Simulation summary

[WC] MgCN2 (space group P63/mmc), (11-20) surface, 4.9 Å film: EA = 1.8 eV
[r2SCAN meta-GGA] K2LaReN4 (space group I-4, #82), (100) facet, thickness t = 12.1 Å: EA = 1.7 eV
[HISS] GaAlNP (space group Pmc2_1, #26), (110) facet, thickness t = 15.2 Å: EA = 3.7 eV
[r2SCAN meta-GGA] MgZn2P2, thin (11-20)-oriented layer, slab thickness of about 8 Å, indexed in the ordered cell, Zn atoms nearest the surface replaced with Cd: EA = 3.8 eV
[HSE12] ordered InAs0.4Sb0.6 (space group Cm, #8), (010) facet, thickness t = 4.5 Å: EA = 3.4 eV
[DFT (PBEsol)] MgCd2SSe2 (space group Cmc2_1, #36), (010) facet, thickness t = 7.3 Å: EA = 4.1 eV
[r2SCAN+rVV10] InRhBr6 (space group C2, #5), freestanding sheet, number of layers: 1: EA = 4.7 eV
[DFT-LDA] KGeF3 (space group P2_1/m, #11), (010) facet, thickness t = 11.2 Å: EA = 1.9 eV
[HSEsol] Ca2AlGeAs (space group P2_1/m, #11), (010) facet, thickness t = 16.9 Å: EA = 2.9 eV
[vdW-DF-C09] RbKMnF6 (space group F-43m, #216), (110) facet, thickness t = 8.8 Å: EA = 4.6 eV
[HSE12s] HfSnS3Se (space group Imm2, #44), (110) facet, thickness t = 5.2 Å: EA = 4.5 eV
[r2SCAN meta-GGA] Cs2AuMnBr6 (space group I4/mmm, #139), (100) facet, thickness t = 11.6 Å: EA = 5.5 eV
[HSE06 hybrid DFT] BaAg2SiSe2Te2 (space group Fmm2), (110) surface, 10.9 Å film: EA = 3.5 eV
[DFT-LDA] cubic calcium fluoride, (311) facet, thickness t = 11.5 Å: EA = 1.9 eV
[vdW-DF-C09] ordered LaP0.5As0.5 (space group R-3m, #166), (11-20) facet, thickness t = 8.5 Å: EA = 3.1 eV
[r2SCAN meta-GGA] SrZrO3 (space group C2/c), (001) surface, 5.5 Å film: EA = 2.3 eV
[HSEsol] BeZn3Se4 (space group I-42m, #121), (100) facet, thickness t = 11.0 Å: EA = 4.8 eV
[HISS] Cs2RbMnO4 (space group Imm2, #44), (100) facet, thickness t = 6.3 Å: EA = 1.4 eV
[sX-LDA] Rb2ZrCl2I4 (space group C2/m), (001) surface, 19.2 Å film: EA = 3.7 eV
[HSE06 hybrid DFT] ordered Mg0.5Hg0.5Te (space group P3m1, #156), (11-20) facet, thickness t = 6.9 Å: EA = 3.5 eV
[EV93] Cs2SiH6 (space group P-3m1, #164), (11-20) facet, thickness t = 11.5 Å: EA = 1.8 eV
[r2SCAN+SOC] BiGaO3 (space group Pcca), (001) surface, 14.9 Å film: EA = 3.0 eV
[DFT (PBEsol)] KNaLaNbO5 (space group P4/nmm), (100) surface, 8.6 Å film: EA = 1.3 eV
[HSE06 hybrid DFT] SrAl2As2 (space group P6_3/mmc, #194), (11-20) facet, thickness t = 8.0 Å: EA = 3.0 eV
[DFT (PBEsol)] RbSrSb (space group P4/nmm), (100) surface, 5.6 Å film: EA = 1.7 eV
[r2SCAN meta-GGA] NaBaHgBi (space group F-43m), (110) surface, 11.3 Å film: EA = 2.3 eV
[DFT (PBEsol)] BaSr2O3 (space group Immm, #71), (100) facet, thickness t = 3.7 Å: EA = 1.2 eV
[DFT (PBEsol)] InGaAlP3 (space group Cmc2_1, #36), (110) facet, thickness t = 7.7 Å: EA = 3.8 eV
[HSEsol] BeZnS2 (space group Cm, #8), (11-20) facet, thickness t = 3.6 Å: EA = 2.5 eV
[PBEsol+D3(BJ)] Ag2TeI6 (space group P-31m, #162), freestanding sheet, 4-layer-thick film: EA = 4.4 eV
[HSE06 hybrid DFT] KCuTe (space group P-6m2, #187), (11-20) facet, thickness t = 19.7 Å: EA = 2.3 eV
[optB86b-vdW] TiPtSe4 (space group C2/m, #12), freestanding sheet, 3-layer-thick film: EA = 5.0 eV